{"compound": "tetragonal Bi₂O₂Se", "space_group": "I4/mmm, tetragonal", "system": "+0.8% isotropic strain within the (110) plane", "method": "SCAN", "remark": "doubtful: it includes the strain energy of another functional's geometry", "energy relative to the unstrained cell [meV/atom]": -0.660}
{"compound": "rhombohedral Zn₄CdS₄Se", "space_group": "R3m, rhombohedral", "system": "shear strain of +6.75% between the [1-100] and [0001] directions", "method": "PET-OMat-S (machine-learned potential)", "energy relative to the unstrained cell [meV/atom]": 7.238, "shear stress [GPa]": 1.514}
{"compound": "HfSn2GeO8", "space_group": "Cmm2", "system": "+1.5% uniaxial strain along [100]", "method": "MACE-MPA-0 (machine-learned potential)", "energy relative to the unstrained cell [meV/atom]": 2.428, "uniaxial stress, positive in tension [GPa]": 4.349}
{"compound": "low cristobalite (SiO₂)", "system": "shear strain of +6.75% between the [001] and [100] directions", "method": "Vashishta (force field)", "energy relative to the unstrained cell [meV/atom]": 6.010, "shear stress [GPa]": 2.109}
{"compound": "tetragonal BiGa₃Tl₃Li", "space_group": "P4mm, tetragonal", "system": "shear strain of +2.4% between the [110] and [001] directions", "method": "SevenNet-0 (machine-learned potential)", "energy relative to the unstrained cell [meV/atom]": -0.138, "shear stress [GPa]": 0.199}
{"compound": "tetragonal WO₃", "space_group": "P4/nmm, tetragonal", "system": "-0.5% isotropic strain within the (100) plane", "method": "PW91", "remark": "doubtful: it includes the strain energy of another functional's geometry", "energy relative to the unstrained cell [meV/atom]": 5.204}
{"compound": "hexagonal MoWS₂Se₂", "space_group": "P-6m2, hexagonal", "system": "+3% isotropic strain within the (0001) plane", "method": "GFN1-xTB (tight binding)", "energy relative to the unstrained cell [meV/atom]": 18.82, "mean in-plane stress, positive in tension [GPa]": 5.252}
{"compound": "tetragonal ScYN₂", "space_group": "P4/mmm, tetragonal", "system": "+1.6% strain applied along the [110] axis", "method": "PBE", "energy relative to the unstrained cell [meV/atom]": 2.843, "uniaxial stress, positive in tension [GPa]": 4.387}
{"compound": "rhombohedral Sc₂PbB₂O₇", "space_group": "R32, rhombohedral", "system": "-1% strain applied along the [0001] axis", "method": "r²SCAN", "energy relative to the unstrained cell [meV/atom]": 0.387, "uniaxial stress, positive in tension [GPa]": -0.652}
{"compound": "wurtzite BP", "system": "-3% strain applied along the [11-20] axis", "method": "PBE", "energy relative to the unstrained cell [meV/atom]": 13.89, "uniaxial stress, positive in tension [GPa]": -12.81}
{"compound": "tetragonal Mo₂Ba₃O₇", "space_group": "I4/mmm, tetragonal", "system": "-3% isotropic strain within the (110) plane", "method": "PET-OMAD-S (machine-learned potential)", "energy relative to the unstrained cell [meV/atom]": 20.82, "mean in-plane stress, positive in tension [GPa]": -8.195}
{"compound": "orthorhombic NbLa₃O₇", "space_group": "Cmcm, orthorhombic", "system": "+1% isotropic strain within the (001) plane", "method": "PET-OMat-S+D3(BJ) (machine-learned potential)", "energy relative to the unstrained cell [meV/atom]": 2.368, "mean in-plane stress, positive in tension [GPa]": 2.415}
{"compound": "orthorhombic Sn₄S₃Se", "space_group": "Cmmm, orthorhombic", "system": "+2.25% isotropic strain within the (001) plane", "method": "MACE-MPA-0 (machine-learned potential)", "energy relative to the unstrained cell [meV/atom]": 6.444, "mean in-plane stress, positive in tension [GPa]": 1.770}
{"compound": "Ge3Si", "space_group": "P3m1", "system": "+2.25% shear strain between [0001] and [11-20]", "method": "Tersoff (force field)", "energy relative to the unstrained cell [meV/atom]": 1.822, "shear stress [GPa]": 1.183}
{"compound": "rhombohedral SnSiGe₂", "space_group": "R3m, rhombohedral", "system": "+2% isotropic strain within the (0001) plane", "method": "GFN1-xTB (tight binding)", "energy relative to the unstrained cell [meV/atom]": 7.332, "mean in-plane stress, positive in tension [GPa]": 2.224}
{"compound": "tetragonal ZrGeO₄", "space_group": "I-4m2, tetragonal", "system": "+3% isotropic strain within the (110) plane", "method": "r²SCAN", "energy relative to the unstrained cell [meV/atom]": 16.16, "mean in-plane stress, positive in tension [GPa]": 6.887}
{"compound": "tetragonal Ti₂PbSrO₆", "space_group": "I4mm, tetragonal", "system": "+0.75% strain applied along the [100] axis", "method": "PET-MAD-S 1.6+D3(BJ) (machine-learned potential)", "energy relative to the unstrained cell [meV/atom]": 0.544, "uniaxial stress, positive in tension [GPa]": 1.894}
{"compound": "tetragonal In₅P₃As₂", "space_group": "I-4m2, tetragonal", "system": "-1% strain applied along the [100] axis", "method": "GFN1-xTB (tight binding)", "energy relative to the unstrained cell [meV/atom]": 0.498, "uniaxial stress, positive in tension [GPa]": -0.591}
{"compound": "monoclinic InScN₂", "space_group": "Cm, monoclinic", "system": "-0.75% strain applied along the [010] axis", "method": "PBE", "energy relative to the unstrained cell [meV/atom]": 0.704, "uniaxial stress, positive in tension [GPa]": -2.302}
{"compound": "monoclinic As₂Te₃", "space_group": "C2/m, monoclinic", "system": "+1.6% strain applied along the [100] axis", "method": "PBE+D3(BJ)", "energy relative to the unstrained cell [meV/atom]": 1.002, "uniaxial stress, positive in tension [GPa]": 0.705}
{"compound": "monoclinic Ge₄SSe₃", "space_group": "Pm, monoclinic", "system": "+2% strain along [100], no Poisson relaxation", "method": "r2SCAN+rVV10", "energy relative to the unstrained cell [meV/atom]": 0.796, "uniaxial stress, positive in tension [GPa]": 0.701}
{"compound": "VTe₂", "system": "nanosheet, both in-plane lattice constants changed by +3%", "method": "SevenNet-l3i5 (machine-learned potential)", "energy relative to the unstrained cell [meV/atom]": 8.355, "mean in-plane stress, positive in tension [N/m]": 1.023}
{"compound": "In2Ga3AlSb6", "space_group": "P3m1", "system": "+1.5% shear strain between [1-100] and [11-20]", "method": "PBE", "energy relative to the unstrained cell [meV/atom]": 0.461, "shear stress [GPa]": 0.348}
{"compound": "monoclinic Al₅InP₆", "space_group": "Cm, monoclinic", "system": "-3% strain applied along the [010] axis", "method": "GFN1-xTB (tight binding)", "energy relative to the unstrained cell [meV/atom]": 6.201, "uniaxial stress, positive in tension [GPa]": -3.027}